Formula & Symmetry & Functional & Remark & Result \\
\hline
C13H13F3N2O2 & P-1, #2 & r2SCAN+rVV10 & - & average QTAIM charge of C 0.36 e; average QTAIM charge of H 0.11 e; average QTAIM charge of O -1.20 e; average QTAIM charge of N -0.84 e; average QTAIM charge of F -0.68 e \\
Ga2V2Zr & I4/mmm, #139 & DFT-r2SCAN & - & stiffness coefficient c11 140 GPa; stiffness coefficient c12 142 GPa; stiffness coefficient c13 72.1 GPa; stiffness coefficient c33 256 GPa; stiffness coefficient c44 105 GPa; stiffness coefficient c66 113 GPa \\
SrBa5S6 & C2/m, #12 & r2SCAN+rVV10 & - & compression modulus 48 GPa \\
Cs5NbO4F2 & Amm2 & r2SCAN+rVV10 & - & energy above the convex hull 28 meV per atom; cohesion energy 4.55 eV atom⁻¹; crystal density 4.64 g/cc \\
RhRuMoW & Pmmm, #47 & DFT-r2SCAN & - & shear modulus G 144 GPa; modulus of elasticity 374 GPa; Poisson's ratio (μ) 0.30; crystal density 13.8 g/cc; bulk modulus 307 GPa; universal anisotropy index A^U 1.1 \\
C11H18O3 & P2_1, #4 & r2SCAN+rVV10 & - & electron m* (∥ a) 2.4 m_0; conduction-band effective mass along b 2.4 m_0; effective mass of electrons along the ab-plane normal 46 m_0 \\
C16H10Cu3N7S3 & P1, #1 & r2SCAN+rVV10 & - & bulk modulus divided by modulus of rigidity 2.23; longitudinal speed of sound 3.55 km/s; S-wave velocity V_S 1.88 km/s; mean sound velocity v_m 2.10 km/s; Debye temperature T_D 273 K; lower limit of lattice thermal conductivity 0.78 W m-1 K-1 \\
GeSeBr & C2/m, #12 & r2SCAN+SOC & - & magnitude of the valence-band spin splitting 0.00 meV; linear-in-k valence-band spin-splitting parameter 0.00 eV Å; spin-splitting energy ΔE (CB) 0.00 meV; k-linear conduction-band spin-splitting coefficient 0.00 eV Å \\
PdPtBi6 & C2/m & r2SCAN+rVV10 & - & worst-axis ρ_0λ 24.5 ×10⁻¹⁶ Ω m² \\
Ni4CuLa5Sr5O20 & P1, #1 & r2SCAN+U & - & local magnetic moment on Cu -0.86 μB \\
TaTi3C2N2 & R-3m, #166 & DFT-r2SCAN & - & nitrogen electric field gradient (V_zz) -0.25 ×10²¹ V/m²; quadrupole asymmetry parameter for nitrogen 0.00; unsigned quadrupole coupling constant (QCC) of N 0.125 MHz; max. NQR freq. (N) 0.094 MHz \\
In2CdRbBr5 & I4/mcm, #140 & r2SCAN+rVV10 & - & per-atom electron population of the occupied Rb(4p) states 6.0; occupied Rb 4p band center relative to the valence band maximum -10.52 eV; per-atom electron population of the occupied Cd(4d) states 10; occupied Cd 4d band center relative to the valence band maximum -8.73 eV; per-atom electron population of the occupied In(5s) states 1.9; occupied In 5s band center relative to the valence band maximum -2.79 eV \\
Pd8TeSe2 & C2/m, #12 & DFT-r2SCAN & - & mean atomic volume 16.5 A^3/atom \\
MoUO5 & C2/c, #15 & DFT-HSE06 & - & calculated minimum direct band gap 0.75 eV \\
LuRbP2O7 & P2_1/c, #14 & DFT-r2SCAN & - & average QTAIM charge of Rb 0.91 e; average QTAIM charge of Lu 2.33 e; average QTAIM charge of P 3.88 e; average QTAIM charge of O -1.57 e \\
Ir2Y2Sr & I4/mmm, #139 & DFT-r2SCAN & - & density of states at the Fermi energy 0.33 per eV per atom \\
C18H16N2O & P-1, #2 & r2SCAN+rVV10 & - & per-atom electron population of the occupied N(2p) states 3.6; occupied N 2p band center relative to the valence band maximum -3.34 eV \\
Mg3Ag3Sn & P63/m & DFT-r2SCAN & - & width of the hyperbolic region 0.00 eV; average interband ε₂ between 800 and 2500 nm 58 \\
CaPbSn2Cl8 & P-1 & r2SCAN+rVV10 & - & energy offset between the first and second valence bands 0.01 eV \\
MgIr2Zn6 & R-3m & DFT-r2SCAN & - & per-atom electron population of the occupied Ir(5d) states 8.6; occupied Ir 5d band center relative to the Fermi level -2.75 eV; per-atom electron population of the occupied Zn(3d) states 10; occupied Zn 3d band center relative to the Fermi level -7.85 eV \\
C6H2N2S2 & P-1, #2 & r2SCAN+rVV10 & - & stiffness coefficient c11 22.0 GPa; stiffness coefficient c12 12.3 GPa; stiffness coefficient c13 13.7 GPa; stiffness coefficient c22 35.6 GPa; stiffness coefficient c23 6.8 GPa; stiffness coefficient c33 19.1 GPa \\
Au & Im-3m & DFT-r2SCAN & - & average QTAIM charge of Au 0.00 e \\
CuCoSc2C & P4/mmm, #123 & DFT-r2SCAN & - & density of states at the Fermi energy 0.30 per eV per atom \\
LiCaUF8 & I-4 & r2SCAN+U & - & spontaneous magnetization 0.078 T \\
Eu3SbO7 & Cmcm, #63 & DFT-r2SCAN & - & effective hole mass parallel to b 2.2 m_0; hole effective mass along [100] 3.2 m_0; hole effective mass along the c axis 3.9 m_0 \\
Mg2Pt3Zn & Cmmm & DFT-r2SCAN & - & real relative permittivity (n² − k²) at 633 nm -8.2; ε″(633 nm) 16 \\
TlFe3Te3 & P21/m & DFT-r2SCAN & - & E_f -0.13 eV atom⁻¹ \\
Ti5Si3 & I4/mcm, #140 & DFT-r2SCAN & - & d_NN(Si–Si) 2.40 Å; d_NN(Ti–Si) 2.56 Å \\
ordered Cs1.5Rb0.5AuP & Pm, #6 & r2SCAN+rVV10 & - & per-atom electron population of the occupied Cs(5p) states 6.0; occupied Cs 5p band center relative to the valence band maximum -10.04 eV; per-atom electron population of the occupied Rb(4p) states 6.0; occupied Rb 4p band center relative to the valence band maximum -12.78 eV; per-atom electron population of the occupied Au(5d) states 9.7; occupied Au 5d band center relative to the valence band maximum -4.15 eV \\
AgErS2 & I4_1md, #109 & DFT-r2SCAN & - & mean Bader basin volume V_Bader of Ag 19.9 Å3; mean Bader basin volume V_Bader of Er 14.6 Å3; mean Bader basin volume V_Bader of S 25.7 Å3 \\
Sc2AsSe & Pmmn, #59 & DFT-r2SCAN & - & interband contribution to ε_2 at 0.5 eV 34; interband contribution to ε_2 at 0.75 eV 6.8; interband contribution to ε_2 at 1 eV 3.1; interband contribution to ε_2 at 1.25 eV 2.3; interband contribution to ε_2 at 1.5 eV 2.3; interband contribution to ε_2 at 2 eV 4.7 \\
Ir6RhTi & Fm-3m, #225 & DFT-r2SCAN & metallic, and in good metals electrons carry most of the heat & electronic thermal conductivity κ_e at 300 K estimated using the Wiedemann-Franz law 75 W m-1 K-1; bulk modulus divided by modulus of rigidity 1.57; longitudinal speed of sound 5.70 km/s; S-wave velocity V_S 3.34 km/s; mean sound velocity v_m 3.70 km/s; Debye temperature T_D 456 K; lower limit of lattice thermal conductivity 1.2 W m-1 K-1 \\